PBEsol ΔSCF on r2SCAN+rVV10 geometries predicts that a surface Mo atom (bonded to 10 Mo, and to I of the adsorbate; level with the adsorbate-free surface's top heavy atom; one of 3 alike) beside reacted EtI (split into C2H5 (on Mo) and I (on Mo)) on bare (110)-oriented molybdenum surface (coverage 0.89 per nm²) (remark: its lab check passed, but had no case like this; other products may be lower) has a core-level Mo 3d5/2 binding energy (from the Fermi level, calibrated to one measured line) of 227.67 eV and a core-level Mo 3d5/2 binding-energy shift (relative to the substrate's own line) of -0.23 eV.